* ScGaSb<sub>2</sub> (P3m1): DFT-LDA computed direct gap E<sub>g</sub>,dir 0.778 eV